α-cristobalite SiO2(101) with 4.9 single silanols per nm², C atom (in C2H6Al; bonded to 3 H and C) of the adsorbed product of the step O-AlEt2* → O-AlHEt* + CH2=CH2 (earlier: AlEt3 monomer binds at O-H and loses Et as C2H6), coverage 0.61 per nm²; r²SCAN on r²SCAN+rVV10 geometries (remark: the product may have lower forms); Bader charge of C (ground state): 0.05 e; Bader charge of C (with the core hole, counting its charge): -1.07 e; adsorbate's gain of Bader electrons with the core hole (which overstates the charge transfer): 0.06